Computed values

compound; symmetry; system; theory; remark; result
L12 Pt3Al; -; (110) biaxial strain, ε = -0.8%; MEAM (force field); -; "elastic strain energy 2.054 meV per atom; average in-plane stress (σxx + σyy)/2 (tensile > 0) -2.845 GPa"
Sn2PtSe6; P-31m; (0001) biaxial strain, ε = -0.75%; DFT (LDA); -; "elastic strain energy 1.032 meV per atom; average in-plane stress (σxx + σyy)/2 (tensile > 0) -0.957 GPa"
CsCl-type RhIn; -; (001) biaxial strain, ε = -3%; DFT-PBEsol; doubtful; elastic strain energy -3.231 meV per atom
CaPd2AsP3; Imm2; (001) biaxial strain, ε∥ = +2.4%, ε⊥ = 0; hybrid DFT (HSE06); -; "elastic strain energy 14.37 meV per atom; average in-plane stress (σxx + σyy)/2 (tensile > 0) 4.668 GPa"
4H hexagonal Ag; -; (0001) biaxial strain, ε = -2%; optB88-vdW; doubtful; elastic strain energy 9.998 meV per atom
Cu4Ni2Sn3Sb3; R32; +2% biaxial strain in the (11-20) plane; PET-OMat-S (machine-learned potential); -; "elastic strain energy 5.051 meV per atom; average in-plane stress (σxx + σyy)/2 (tensile > 0) 2.211 GPa"
KNa2ZnH5; Immm; (001) biaxial strain, ε = -0.5%; r2SCAN+D3(BJ)-ATM; -; "elastic strain energy 0.150 meV per atom; average in-plane stress (σxx + σyy)/2 (tensile > 0) -0.388 GPa"
Cs2MoOF5; I4mm; (001) biaxial strain, ε = -1.2%; PET-OMat-S+D3(BJ) (machine-learned potential); -; "elastic strain energy 0.388 meV per atom; average in-plane stress (σxx + σyy)/2 (tensile > 0) -0.241 GPa"